Cl⁻ loss from gaseous GeCl<sub>4</sub>(py) upon electron attachment to leave GeCl<sub>3</sub>(py), py: pyridine; PBE0-D3(BJ)//ωB97X-D3(BJ) (remark: not checked against measurements); thermochemical threshold energy at 0 K -0.28 eV
ion-pair production in the gas phase (e + FeH<sub>2</sub>(CO) → CO⁺ + FeH<sub>2</sub>⁻ + e); B2GP-PLYP-D3(BJ)//ωB97X-D3(BJ) (remark: not checked against measurements; a ground state's spin is unsure; spin-contaminated); thermochemical threshold energy at 0 K 13.70 eV
gas-phase dissociative electron attachment e⁻ + acnac → CH3NCCHC(O)CH3 + CH3⁻, parent molecule: the neutral radical of the 4-methylamino-3-penten-2-onato ligand; CCSD(T)//ωB97X-D3(BJ) (remark: not checked against measurements); thermochemical threshold energy at 0 K 1.54 eV
ion-pair production in the gas phase (e + AuCl(N<sub>2</sub>) → N<sub>2</sub>⁺ + AuCl⁻ + e); ωB97M-V//ωB97X-D3(BJ) (remark: not checked against measurements; unsure, as CCSD(T) disagrees); thermochemical threshold energy at 0 K 15.03 eV
gas-phase electron-impact dissociative ionization e + ZnClBr → ZnBr⁺ + Cl + 2e; B2GP-PLYP-D3(BJ)//ωB97X-D3(BJ) (remark: not checked against measurements); thermochemical threshold energy at 0 K 12.95 eV
gas-phase dissociative ionization e⁻ + Ga(NEt2)3 → Ga(NEt2)2 + NEt2⁺ (rearranged) + 2 e⁻; r2SCAN-D4//ωB97X-D3(BJ) (remark: not checked against measurements); thermochemical threshold energy at 0 K 8.07 eV
the gas-phase ion-pair formation e⁻ + BH2(NH3) → BH(NH3)⁺ + H⁻ + e⁻; PBE0-D3(BJ)//ωB97X-D3(BJ) (remark: not checked against measurements); thermochemical threshold energy at 0 K 9.73 eV
the gas-phase dissociative ionization e⁻ + GaCl2(OPh) → GaCl(OPh) + Cl⁺ + 2 e⁻; r2SCAN-D4//ωB97X-D3(BJ) (remark: not checked against measurements); thermochemical threshold energy at 0 K 17.11 eV
gas-phase electron-impact dissociative ionization e + CI<sub>3</sub> → CI<sub>2</sub>⁺ + I + 2e; PBE0-D3(BJ)//ωB97X-D3(BJ) (remark: not checked against measurements); thermochemical threshold energy at 0 K 10.10 eV
gas-phase dissociative ionization e⁻ + BHMe → BH + CH3⁺ + 2 e⁻; PBE0-D3(BJ)//ωB97X-D3(BJ) (remark: not checked against measurements); thermochemical threshold energy at 0 K 13.88 eV
gas-phase electron-impact dissociative ionization e + ReOCl<sub>3</sub> → ReCl<sub>3</sub>⁺ + O + 2e; PBE0-D3(BJ)//ωB97X-D3(BJ) (remark: not checked against measurements); thermochemical threshold energy at 0 K 14.37 eV
the gas-phase ion-pair formation e⁻ + MnCl(CO)2 → Mn(CO)2⁺ + Cl⁻ + e⁻; r2SCAN-D4//ωB97X-D3(BJ) (remark: not checked against measurements); thermochemical threshold energy at 0 K 7.44 eV
the gas-phase dissociative electron attachment e⁻ + GaH3(AsH3) → GaH2(AsH3) + H⁻; B2GP-PLYP-D3(BJ)//ωB97X-D3(BJ) (remark: not checked against measurements); thermochemical threshold energy at 0 K 2.87 eV
gas-phase dissociative electron attachment e⁻ + RhMeCl → RhCl + CH3⁻; ωB97M-V//ωB97X-D3(BJ) (remark: not checked against measurements); thermochemical threshold energy at 0 K 2.00 eV
gas-phase dissociative electron attachment e⁻ + WEtF5 → WF5⁻ + C2H5; B2GP-PLYP-D3(BJ)//ωB97X-D3(BJ) (remark: not checked against measurements); thermochemical threshold energy at 0 K -0.29 eV
F-loss channel forming WFCl<sub>3</sub>⁻ in DEA to gaseous WF<sub>2</sub>Cl<sub>3</sub>; CCSD(T)//ωB97X-D3(BJ) (remark: not checked against measurements); thermochemical threshold energy at 0 K 2.23 eV
dissociative attachment process e + SiClI<sub>3</sub> → I⁻ + SiClI<sub>2</sub> in the gas phase; r2SCAN-D4//ωB97X-D3(BJ) (remark: not checked against measurements); thermochemical threshold energy at 0 K -0.25 eV
dissociative ionization of gaseous MnH by electron impact to form Mn⁺ + H + 2 e⁻; PBE0-D3(BJ)//ωB97X-D3(BJ) (remark: not checked against measurements; a ground state's spin is unsure); thermochemical threshold energy at 0 K 8.88 eV
dipolar dissociation (DD) channel e⁻ + MoBr<sub>5</sub> → Br⁻ + [MoBr<sub>4</sub>]⁺ + e⁻ (gas phase); CCSD(T)//ωB97X-D3(BJ) (remark: not checked against measurements; some of this molecule's thresholds have a large triples correction); thermochemical threshold energy at 0 K 6.38 eV
formation of the Mo(O)HCl⁺/O⁻ ion pair (cation rearranged) in electron collisions with free MoO<sub>2</sub>HCl molecules; B2GP-PLYP-D3(BJ)//ωB97X-D3(BJ) (remark: not checked against measurements); thermochemical threshold energy at 0 K 13.94 eV
gas-phase dissociative ionization e⁻ + SiMe3Et → SiMe2Et⁺ + CH3 + 2 e⁻; r2SCAN-D4//ωB97X-D3(BJ) (remark: not checked against measurements); thermochemical threshold energy at 0 K 9.83 eV
ZrCl<sub>3</sub>⁺ + O<sub>2</sub>CH + 2e⁻ channel in electron ionization of gas-phase ZrCl<sub>3</sub>(O<sub>2</sub>CH); r2SCAN-D4//ωB97X-D3(BJ) (remark: not checked against measurements); thermochemical threshold energy at 0 K 12.77 eV
dipolar dissociation (DD) channel e⁻ + SnHF<sub>2</sub> → F⁻ + [SnHF]⁺ + e⁻ (gas phase); r2SCAN-D4//ωB97X-D3(BJ) (remark: not checked against measurements); thermochemical threshold energy at 0 K 9.64 eV
dissociative ionization of gaseous FeI<sub>3</sub> into FeI<sub>2</sub> + I⁺ + 2 e⁻ by electron impact; r2SCAN-D4//ωB97X-D3(BJ) (remark: not checked against measurements; includes a large, rough spin-orbit shift); thermochemical threshold energy at 0 K 12.29 eV
F atom loss on electron ionization of gaseous Si(CF<sub>3</sub>)F leaving a rearranged Si(CF<sub>3</sub>)⁺ cation and 2 free electrons; ωB97M-V//ωB97X-D3(BJ) (remark: not checked against measurements); thermochemical threshold energy at 0 K 12.70 eV
dissociative attachment process e + IrI(CO) → I⁻ + Ir(CO) in the gas phase; ωB97M-V//ωB97X-D3(BJ) (remark: not checked against measurements; a ground state's spin is unsure); thermochemical threshold energy at 0 K -0.59 eV
gas-phase dissociative ionization e⁻ + nPrCHO → CH2CH2CHO + CH3⁺ + 2 e⁻, parent molecule: butanal; B2GP-PLYP-D3(BJ)//ωB97X-D3(BJ) (remark: this method's mean absolute error is over its lab check's limit); thermochemical threshold energy at 0 K 13.44 eV
gas-phase dissociative electron attachment e⁻ + Ni(OH)(Me-amd) → Ni(Me-amd)⁻ (rearranged) + OH, Me-amd: N,N'-dimethylacetamidinato; B2GP-PLYP-D3(BJ)//ωB97X-D3(BJ) (remark: not checked against measurements; lacks the spin-orbit correction); thermochemical threshold energy at 0 K 3.05 eV
gas-phase dissociative electron attachment e⁻ + tBuBr → CH3CBrCH3 + CH3⁻, parent molecule: tert-butyl bromide; ωB97M-V//ωB97X-D3(BJ) (remark: not checked against measurements); thermochemical threshold energy at 0 K 3.68 eV
the gas-phase dissociative ionization e⁻ + WO(OMe) → W(OMe)⁺ + O + 2 e⁻; CCSD(T)//ωB97X-D3(BJ) (remark: not checked against measurements); thermochemical threshold energy at 0 K 14.79 eV
gas-phase ion-pair formation e⁻ + MoOCl(OtBu) → MoOCl⁻ + OtBu⁺ (rearranged) + e⁻; B2GP-PLYP-D3(BJ)//ωB97X-D3(BJ) (remark: not checked against measurements; a ground state's spin is unsure); thermochemical threshold energy at 0 K 8.79 eV
gas-phase dissociative electron attachment e⁻ + SiMe2(OSiMe3)2 → (CH3)3SiOSi(CH3)2OSi(CH2)(CH3)2 + H⁻, parent molecule: octamethyltrisiloxane; ωB97M-V//ωB97X-D3(BJ) (remark: not checked against measurements); thermochemical threshold energy at 0 K 3.55 eV